[rMS-RPBEl] Hf4PbSiAs6 (I-42m): density of states within about 0.4 eV of the Fermi level = 0.383 states/eV per atom
[PBEsol+SOC] PbMnSc (P6₃/mmc, No. 194): density of states within about 0.4 eV of the Fermi level = 0.878 states/eV per atom, largest spin moment on one atom = 3.043 μB, largest orbital moment on one atom, in size = 0.046 μB, energy of mixing from Sc2Pb and Mn2Pb in the P63/mmc structure = -134.8 meV/atom